When Cd₀.₆₂₅Mg₀.₃₇₅Se/ZnTe, strained to CdS₀.₆₈₇₅Te₀.₃₁₂₅ (001) is calculated with HSE06+SOC, the electron barrier from the first layer into the second is 1.004 eV, the hole barrier from the first layer into the second is -1.079 eV, the theoretical first layer's gap is 2.071 eV and the theoretical second layer's gap is 1.996 eV. We ran r²SCAN+rVV10 on a film of hexagonal Ba₄Ta₂O₉ (0001) on antifluorite Na₂O (111) and found that its work of separation is 1.09 J/m², its shortest distance across is 2.11 Å and its interface dipole is -0.92 eV. We ran r²SCAN+rVV10 with dielectric-dependent hybrid r²SCAN band edges on cubic CdSe (100) grown on cubic CdS (100), lattice match 2 and found that its valence offset (film less substrate) is 0.63 eV. When ErPt₂/GaN (0001) is calculated with r²SCAN, the interface energy is 0.92 J/m².